Computed values

compound, system, theory, remark, intensity-weighted centroid of the harmonic frequencies [cm-1]
Q³ α-cristobalite SiO2(101) surface (4.9 SiOH nm⁻²), "band of the bend of OH bonded to Si (mixed with the Si-O stretch of OH bonded to Si; motion of the slab's own bonds; the lower in wavenumber of 2 such; 3 modes per cell) at the reacting site after the step O-HfCl3* + glycol → O-HfCl2(OCH2CH2OH)* + HCl (earlier: HfCl4 binds at O-H and loses Cl as HCl), slab model with a cell area of 1.6 nm²", DFT-PBEsol, such values missed their lab check in r2SCAN+rVV10; another conformer than in r2SCAN+rVV10; the product may have lower forms, 867